DFT results

With r2SCAN, we obtain for tin-119 Mössbauer spectra of LaPtAgSn₂ (space group P4/nmm, no. 129) a ⟨δ⟩ relative to CaSnO₃ or SnO₂ of 1.67 mm/s.
With r2SCAN, we obtain for tin-119 Mössbauer spectra of LaAgSn₂ (space group P4/nmm, no. 129) a ⟨δ⟩ relative to CaSnO₃ or SnO₂ of 2.23 mm/s.
Calculations on the 119Sn Mössbauer spectrum of PtAu2Sn4 (space group C2/m) with r2SCAN yield a ⟨δ⟩ relative to CaSnO₃ or SnO₂ of 2.20 mm/s.
Calculations on tin-119 Mössbauer spectra of Ca₂Pd₄Sn₃Bi (space group P4̄m2, no. 115) with r2SCAN yield a ⟨δ⟩ relative to CaSnO₃ or SnO₂ of 1.87 mm/s.
With r2SCAN, we obtain for the 119Sn Mössbauer spectrum of SrCaSn6 (space group R-3m) a ⟨δ⟩ relative to CaSnO₃ or SnO₂ of 2.52 mm/s.
With r2SCAN, we obtain for tin-119 Mössbauer spectra of Sr₂Pd₄AgSn₃ (space group P4̄m2, no. 115) a ⟨δ⟩ relative to CaSnO₃ or SnO₂ of 1.85 mm/s.
With r2SCAN, we obtain for the 119Sn Mössbauer spectrum of V12MoSn3 (space group Pmmm) a ⟨δ⟩ relative to CaSnO₃ or SnO₂ of 1.46 mm/s.
Calculations on tin-119 Mössbauer spectra of SrSn₂Se₄ (space group I222, no. 23) with r2SCAN+rVV10 yield a ⟨δ⟩ relative to CaSnO₃ or SnO₂ of 2.70 mm/s.
Calculations on tin-119 Mössbauer spectra of SrPt₂Sn₂ (space group P4/nmm, no. 129) with r2SCAN yield a ⟨δ⟩ relative to CaSnO₃ or SnO₂ of 1.69 mm/s.
With r2SCAN, we obtain for tin-119 Mössbauer spectra of Ca₄GaSn₃ (space group Pmm2, no. 25) a ⟨δ⟩ relative to CaSnO₃ or SnO₂ of 1.94 mm/s.
Calculations on tin-119 Mössbauer spectra of Ca₂Cu₂Sn₃ (space group Cmcm, no. 63) with r2SCAN yield a ⟨δ⟩ relative to CaSnO₃ or SnO₂ of 1.92 mm/s.
With r2SCAN, we obtain for tin-119 Mössbauer spectra of Sr₂Ca₅Sn₃N₂ (space group Cmmm, no. 65) a ⟨δ⟩ relative to CaSnO₃ or SnO₂ of 1.96 mm/s.
With r2SCAN, we obtain for tin-119 Mössbauer spectra of InSn₄Bi (space group C2/m, no. 12) a ⟨δ⟩ relative to CaSnO₃ or SnO₂ of 2.91 mm/s.
Calculations on tin-119 Mössbauer spectra of Sn₃Se₂S (space group P3̄m1, no. 164) with r2SCAN+rVV10 yield a ⟨δ⟩ relative to CaSnO₃ or SnO₂ of 3.71 mm/s.
With r2SCAN+rVV10, we obtain for tin-119 Mössbauer spectra of MnSn₂SbSe₅ (space group Cmc2₁, no. 36) a ⟨δ⟩ relative to CaSnO₃ or SnO₂ of 3.49 mm/s.
With r2SCAN+rVV10, we obtain for tin-119 Mössbauer spectra of Sn₃Te₂S (space group C2/c, no. 15) a ⟨δ⟩ relative to CaSnO₃ or SnO₂ of 3.55 mm/s.
With r2SCAN, we obtain for tin-119 Mössbauer spectra of La₈Sn₅Sb (space group I4̄, no. 82) a ⟨δ⟩ relative to CaSnO₃ or SnO₂ of 1.91 mm/s.
Calculations on tin-119 Mössbauer spectra of ZnSnF₄ (space group P1, no. 1) with r2SCAN yield a ⟨δ⟩ relative to CaSnO₃ or SnO₂ of 3.55 mm/s.
Calculations on tin-119 Mössbauer spectra of Zr₂NiPdSn₂ (space group Pm, no. 6) with r2SCAN yield a ⟨δ⟩ relative to CaSnO₃ or SnO₂ of 1.53 mm/s.
With r2SCAN, we obtain for tin-119 Mössbauer spectra of Ti₂Pd₂SnGe (space group Pm, no. 6) a ⟨δ⟩ relative to CaSnO₃ or SnO₂ of 1.56 mm/s.
Calculations on tin-119 Mössbauer spectra of La₂Cu₃AuSn₄ (space group P4̄m2, no. 115) with r2SCAN yield a ⟨δ⟩ relative to CaSnO₃ or SnO₂ of 1.83 mm/s.
Calculations on tin-119 Mössbauer spectra of KAu₄Sn₆ (space group Fddd, no. 70) with r2SCAN yield a ⟨δ⟩ relative to CaSnO₃ or SnO₂ of 2.41 mm/s.
With r2SCAN, we obtain for tin-119 Mössbauer spectra of Au₈Sn₃ (space group C2/m, no. 12) a ⟨δ⟩ relative to CaSnO₃ or SnO₂ of 2.32 mm/s.
Calculations on the 119Sn Mössbauer spectrum of Ni2Sn2Sb (space group P21/m) with r2SCAN yield a ⟨δ⟩ relative to CaSnO₃ or SnO₂ of 2.16 mm/s.